DFT results

r²SCAN on HSE06 geometries run on α-quartz O₂Si in #154, complex formed by a Hf dopant on a Si site and a Mg dopant on a Si site, charge -1, spin 1/2, about C1 symmetry, nucleus: Si with 4 O at 1.58 to 1.62 Å, 4.99 Å from the atom with the most spin (remark: HSE06, which gave the structure, may spread the hole too far) finished: net spin within the atom's Voronoi cell = 0.000 electrons
r²SCAN on HSE06 geometries run on 4H-SiC in P63mc, Ge on Si's site next to O on C's site, 4H polytype, charge +1, spin 1/2, on the hexagonal site of C and the quasi-cubic site of Si, about Cs symmetry, nucleus: Si with 4 C at 1.86 to 1.89 Å, 2.96 Å from the atom with the most spin finished: net spin within the atom's Voronoi cell = 0.023 electrons
PBEsol on HSE06 geometries run on cubic O₃Y₂ in #206, Fe dopant on an Y site, charge 0, spin 5/2, on the Y site with 6 O at a mean 2.28 Å, about S6 symmetry, nucleus: Y with 6 O at 2.25 to 2.32 Å, 3.44 Å from the atom with the most spin, mean of 6 alike finished: net spin within the atom's Voronoi cell = 0.004 electrons
HSE06 run on baddeleyite (O₂Zr), complex formed by an Al dopant on a Zr site and a Cl dopant on an O site, charge -1, spin 1/2, on the O site with 3 Zr at a mean 2.09 Å, about C1 symmetry, nucleus: Al with 5 O at 1.82 to 2.03 Å and 1 Cl at 2.33 Å, part of the defect, 4.64 Å from the atom with the most spin finished: net spin within the atom's Voronoi cell = 0.000 electrons
r²SCAN on HSE06 geometries run on monoclinic HfO₂, complex formed by a F dopant on an O site and a Nb dopant on a Hf site, charge +1, spin 1/2, on the O site with 3 Hf at a mean 2.08 Å, about C1 symmetry, nucleus: Hf with 7 O at 2.04 to 2.25 Å, 3.56 Å from the atom with the most spin finished: net spin within the atom's Voronoi cell = 0.004 electrons
PBEsol on HSE06 geometries run on sinoite (N₂OSi₂), complex formed by a C dopant on a N site and a P dopant on a Si site, charge -1, spin 1/2, about C1 symmetry, nucleus: Si with 1 O at 1.63 Å and 3 N at 1.73 to 1.75 Å, 2.99 Å from the atom with the most spin (remark: this charge is never the stable one) finished: net spin within the atom's Voronoi cell = 0.009 electrons
r²SCAN on HSE06 geometries run on zincite (OZn), Rh dopant on a Zn site, charge +2, spin 1/2, about Cs symmetry, nucleus: Rh with 5 O at 1.89 to 2.05 Å, part of the defect and with the most spin finished: net spin within the atom's Voronoi cell = 0.596 electrons
DD-PBE0 on HSE06 geometries run on ordered Hf₀.₅Zr₀.₅O₂ in #7, complex formed by a La dopant on a Hf site and a Ti dopant on a Hf site, polar orthorhombic phase, Hf and Zr in alternate (001) planes, charge 0, spin 1/2, about C1 symmetry, nucleus: Hf with 7 O at 2.09 to 2.19 Å, 2.13 Å from the atom with the most spin (remark: a lower, rearranged state exists) finished: net spin within the atom's Voronoi cell = -0.007 electrons
PBEsol on HSE06 geometries run on HfSiO4 in I41/amd, P on Si's site next to a vacancy of O, charge 0, spin 1/2, about Cs symmetry, nucleus: Hf with 7 O at 2.11 to 2.26 Å, with the most spin (remark: this charge is never the stable one) finished: net spin within the atom's Voronoi cell = 0.319 electrons
PBEsol on HSE06 geometries run on hexagonal La₂O₃ in #164, complex formed by a Hf dopant on a La site and a La monovacancy, charge -3, spin 1/2, about C1 symmetry, nucleus: La with 7 O at 2.32 to 2.90 Å, 3.75 Å from the atom with the most spin (remark: not fully relaxed; probably depends on the cell's size) finished: net spin within the atom's Voronoi cell = 0.097 electrons
r²SCAN on HSE06 geometries run on C in Fd-3m, Hf on C's site, charge -1, spin 1/2, about D2d symmetry, nucleus: C with 3 C at 1.49 Å and 1 Hf at 1.92 Å, 1.92 Å from the atom with the most spin, mean of 4 alike finished: net spin within the atom's Voronoi cell = 0.022 electrons
DD-PBE0 on HSE06 geometries run on zinc-blende SiGe in F-43m, Mn on Si's site, an ordered alloy, charge 0, spin 3/2, about C3v symmetry, nucleus: Si with 4 Ge at 2.37 to 2.40 Å, 4.01 Å from the atom with the most spin, mean of 3 alike (remark: may be spin-contaminated; sensitive to the k-mesh) finished: net spin within the atom's Voronoi cell = 0.010 electrons
r²SCAN on HSE06 geometries run on Si-I, complex formed by a substitutional Se impurity and a substitutional Zn impurity, charge +1, spin 1/2, about Cs symmetry, nucleus: Si with 1 Zn at 2.33 Å and 3 Si at 2.33 to 2.34 Å, 4.0 Å from the atom with the most spin (remark: probably depends on the cell's size) finished: net spin within the atom's Voronoi cell = 0.006 electrons
HSE06 run on zinc-blende GaP, complex formed by a Te dopant on a P site and a Ga monovacancy, charge +1, spin 3/2, about C3v symmetry, nucleus: P with 4 Ga at 2.36 to 2.37 Å, 3.79 Å from the atom with the most spin, mean of 3 alike (remark: the ground state is unsure) finished: net spin within the atom's Voronoi cell = 0.048 electrons, s-orbital spin population in the atom's PAW sphere = 0.003 electrons, p-projected spin magnetization within the atom's PAW sphere = 0.028 electrons
r²SCAN on HSE06 geometries run on α-Al₂O₃, complex formed by a La dopant on an Al site and an Y dopant on an Al site, charge -1, spin 1/2, about C1 symmetry, nucleus: Y with 7 O at 2.08 to 3.04 Å, part of the defect and with the most spin finished: net spin within the atom's Voronoi cell = 0.297 electrons
PBEsol on HSE06 geometries run on rutile SnO2 in P42/mnm, Al on Sn's site next to Ta on Sn's site, charge +1, spin 1/2, about Cs symmetry, nucleus: Sn with 6 O at 2.01 to 2.21 Å, 2.21 Å from the atom with the most spin finished: net spin within the atom's Voronoi cell = -0.005 electrons
r²SCAN on HSE06 geometries run on beta-N₄Si₃, complex formed by a Ge dopant on a Si site and a Mg dopant on a Si site, charge -1, spin 1/2, about Cs symmetry, nucleus: N with 1 Si at 1.73 Å, 1 Ge at 1.82 Å and 1 Mg at 2.00 Å, with the most spin finished: net spin within the atom's Voronoi cell = 0.717 electrons
HSE06 run on wurtzite GaN in #186, complex formed by a B dopant on a Ga site and a Mn dopant on a Ga site, charge +1, spin 3/2, about C1 symmetry, nucleus: Mn with 4 N at 1.87 to 1.94 Å, part of the defect and with the most spin finished: net spin within the atom's Voronoi cell = 3.165 electrons, s-orbital spin population in the atom's PAW sphere = 0.024 electrons, p-projected spin magnetization within the atom's PAW sphere = 0.022 electrons, integrated d spin density inside the atomic PAW sphere = 3.066 electrons
PBEsol on HSE06 geometries run on wurtzite AlN, complex formed by a Li dopant on an Al site and a Sc dopant on an Al site, charge +1, spin 3/2, about Cs symmetry, nucleus: Sc with 4 N at 2.03 to 2.08 Å, part of the defect, 3.02 Å from the atom with the most spin finished: net spin within the atom's Voronoi cell = 0.011 electrons
PBEsol on HSE06 geometries run on diamond-cubic Ge in #227, substitutional W impurity, at the measured lattice, charge -1, spin 1/2, about D2d symmetry, nucleus: Ge with 1 W at 2.45 Å and 3 Ge at 2.45 to 2.46 Å, 2.45 Å from the atom with the most spin, mean of 4 alike finished: net spin within the atom's Voronoi cell = 0.017 electrons